First-principles data

one Sc atom on free-standing single-layer h-BN with an SW (55-77) defect by RPBE on r2SCAN+rVV10 geometries (remark: not checked against measurements; a trap on the path costs more to leave; from below, a trap on the path costs more to leave; the highest hop lies on one face, not in the crossing) => barrier to pass through the sheet from where it lands (from above) 3.09 eV, barrier to pass through the sheet from where it lands (from below) 0.39 eV
Cs single atom on a free-standing 1H-WSe$_2$ monolayer with a single O-for-Se substitution in the top Se layer by HSE06+rVV10 on r2SCAN+rVV10 geometries (remark: not checked against measurements) => barrier to pass through the sheet from where it lands (from above) 10.20 eV, barrier to pass through the sheet from where it lands (from below) 9.59 eV
Zr adatom on freestanding 1H-MoS$_2$ (monolayer) with one Mo atom substituted by Re by RPBE on r2SCAN+rVV10 geometries (remark: not checked against measurements) => barrier to pass through the sheet from where it lands 2.28 eV
one Ta atom on free-standing monolayer h-BN with a single B vacancy, at 4% biaxial tension by rev-vdW-DF2 on r2SCAN+rVV10 geometries (remark: not checked against measurements; assumes that the spin changes freely; leaving the opening costs more) => barrier to pass through the sheet from where it lands 0.15 eV
one Se atom on free-standing monolayer h-BN with a four-atom hole (one N and its three neighbours) whose 6 rim atoms each carry one H by RPBE-D3(0) on r2SCAN+rVV10 geometries (remark: r2SCAN+rVV10 missed the one such barrier measured; the atom probably desorbs more easily than it passes; partly strain, at r2SCAN+rVV10's lattice constant) => barrier to pass through the sheet from where it lands 1.47 eV
one F atom on free-standing graphene with a divacancy whose 4 rim atoms each carry one H by r2SCAN+rVV10 (remark: r2SCAN+rVV10 missed the one such barrier measured; the highest hop lies on one face, not in the crossing) => barrier to pass through the sheet from where it lands 1.91 eV, energy relative to the free atom (at the transition state for passing through) -0.64 eV, energy relative to ½ F2 (at the transition state for passing through) 0.20 eV, energy relative to an adatom on the pristine sheet (at the transition state for passing through) 0.87 eV
one C atom on free-standing monolayer 1H-MoS$_2$ with two S vacancies, one in each face and as close as they can be by r2SCAN+rVV10 (remark: r2SCAN+rVV10 missed the one such barrier measured; only between two bound sites, not for getting free) => barrier to pass through the sheet from where it lands 0.45 eV
Pb adatom on freestanding O-doped divacancy graphene with 4 O atoms substituted at the vacancy edge by RPBE on r2SCAN+rVV10 geometries (remark: not checked against measurements; the highest hop lies on one face, not in the crossing) => barrier to pass through the sheet from where it lands 1.84 eV